DFT results

Crystal & Symmetry & System & Method & Result \\
\hline
Al$_2$AsSb & C222, No. 21 & -4.5% [100] uniaxial strain & DFT (PBEsol) & strain energy 9.510 meV atom⁻¹; uniaxial stress (+ tensile, − compressive) -2.437 GPa \\
GeSi$_3$Ti$_4$ & Pmmm, No. 47 & biaxially strained by +2% in the (010) plane & PET-OMat-S (machine-learned potential) & strain energy 6.067 meV atom⁻¹; mean in-plane stress (negative in compression) 2.760 GPa \\
2H-Ge & - & -1.5% [11$\bar{2}$0] uniaxial strain & DFT (PBEsol) & strain energy 2.225 meV atom⁻¹; uniaxial stress (+ tensile, − compressive) -1.953 GPa \\
WO3 & Pm-3m & +1.5% biaxial strain in the (110) plane, other dimensions held & SevenNet-0 (machine-learned potential) & strain energy 10.08 meV atom⁻¹; mean in-plane stress (negative in compression) 7.239 GPa \\
I$_2$MgO$_6$ & P3, No. 143 & biaxially strained by -0.8% in the (0001) plane & PBE+D3(BJ) & strain energy 0.750 meV atom⁻¹; mean in-plane stress (negative in compression) -0.937 GPa \\
AlN$_6$Sc$_5$ & C2/m, No. 12 & +0.5% [100] uniaxial strain & SevenNet-0+D3(BJ) (machine-learned potential) & strain energy 0.256 meV atom⁻¹; uniaxial stress (+ tensile, − compressive) 1.548 GPa \\
Co$_8$Ta$_3$Ti & P$\bar{4}$m2, No. 115 & biaxially strained by -1% in the (001) plane & EAM (force field) & strain energy 2.003 meV atom⁻¹; mean in-plane stress (negative in compression) -2.498 GPa \\
CaCu2O2 & I41/amd & -1% biaxial strain in the (001) plane & DFT (PBE) & strain energy 1.410 meV atom⁻¹ \\
NbO$_8$Sc$_2$Ta & P2, No. 3 & strained +6.75% in shear between [010] and [100] & PET-OMat-S (machine-learned potential) & strain energy 10.43 meV atom⁻¹; τ$_{shear}$ 4.160 GPa \\
HgZnS2 & P3m1 & +0.8% uniaxial strain along [0001] & Stillinger-Weber (force field) & strain energy 0.380 meV atom⁻¹; uniaxial stress (+ tensile, − compressive) 0.671 GPa \\
Si$_3$Sn & R3m, No. 160 & (0001)-plane biaxial strain: +1.5%, cell clamped out of plane & PET-OMAD-S (machine-learned potential) & strain energy 5.443 meV atom⁻¹; mean in-plane stress (negative in compression) 2.378 GPa \\
Si$_3$Sn$_3$V$_{10}$ & P$\bar{6}$2m, No. 189 & biaxially strained by -1.2% in the (10$\bar{1}$0) plane & PET-OMAD-S (machine-learned potential) & strain energy 3.510 meV atom⁻¹; mean in-plane stress (negative in compression) -3.295 GPa \\